Compound & Space group & Case & Functional & Remark & Result & measured \\
\hline
GdAuSTe & R-3m & - & rVV10 & - & average DOS within approximately ±0.2 eV of the Fermi level 2.072 states/eV per atom; spin polarization near E$_F$ -97.92 %; G$_{VRH}$ 8.53 GPa; VRH-averaged elastic modulus E 24.04 GPa; elastic stiffness coefficient c$_{11}$ 78.46 GPa; elastic stiffness coefficient c$_{12}$ 62.87 GPa & - \\
InGaAlP$_3$ & Pmm2, orthorhombic & - & PBEsol & without LO-TO splitting & ω$_{max}$(Γ) 437 1/cm & - \\
wurtzite zinc(II) sulfide & - & +2.25% axial strain in the [1-100] direction & HSE06 & - & computed minimum direct band gap 3.215 eV & unstrained ZnS (2H, P63mc): band gap = 3.91 eV (2 K, gap at Gamma) \\
Rb2LuGaBrCl5 & P1 & - & HSE06 & doubtful: the cell and its end members may not have kept one structure & alloy formation enthalpy from the R-3 parent compounds Rb$_2$LuGaBr$_6$ and Rb$_2$LuGaCl$_6$ -1.548 meV per atom & - \\
ScIn$_2$GaN$_4$ & P3m1, trigonal & - & MS0 & - & computed minimum direct band gap 1.033 eV & - \\
ZrAuInSn & Pmmm, orthorhombic & - & PBEsol & - & bulk modulus 110 GPa & - \\
ZrTe$_2$S$_6$ & C2/m, monoclinic & - & HSE06+D3(BJ) & - & volume per atom 23.0 A^3/atom & - \\
CaPbSSe & R3m, rhombohedral & - & PBEsol & - & lowest Γ-point phonon frequency excluding acoustic modes (imaginary reported as negative) 68.86 1/cm; κ$_l$,avg (300 K) 2.086 W/mK; κ$_L$ (⊥ c, 300 K) 2.094 W/mK; c-axis lattice thermal conductivity at 300 K 2.071 W/mK; mean κ$_{lat}$ of the monoisotopic crystal at T = 300 K 2.096 W/mK & - \\
carbon ditelluride & Pa-3, cubic & - & HSE06+D3 & - & computed band-gap energy 2.12 eV & - \\
Mo6PtAg & Pm-3 & - & PBEsol+DMFT & - & maximum dynamically screened moment of a d shell in the paramagnetic state 0.116 μB; maximum short-time (τ = 0) d-shell moment 1.776 μB; effective mass enhancement 1.115 & - \\
CoPt8 & I4/mmm & - & PET-OMat-S (machine-learned potential) & - & volume per atom 15.2 A^3/atom & - \\
Pt5InP & P4/mmm & on the lattice of Pt5AlP & LDA & - & average DOS within approximately ±0.2 eV of the Fermi level 0.162 states/eV per atom & - \\
BaHfRuAs$_2$ & I-4m2, tetragonal & - & SevenNet-0 (machine-learned potential) & - & lowest Γ-point phonon frequency excluding acoustic modes (imaginary reported as negative) 46.61 1/cm & - \\
TlIrTe$_2$ & P-3m1, trigonal & - & LDA+SOC & - & volume per atom 25.9 A^3/atom & - \\
LuIrF$_6$ & R-3, rhombohedral & - & r2SCAN & without LO-TO splitting & ω$_{max}$(Γ) 627 1/cm & - \\
Ba$_2$BeN$_2$ & I4/mmm, tetragonal & - & LDA & - & computed minimum direct band gap 0.813 eV & - \\